Simulation summary

Task: estimate the PBE0 result for InGaSbAs [Cc] (remark: doubtful: it includes the strain energy of another functional's geometry).
Answer: energy of mixing from InGaAs2 and InGaSb2 in the I-42d structure 14.86 meV/atom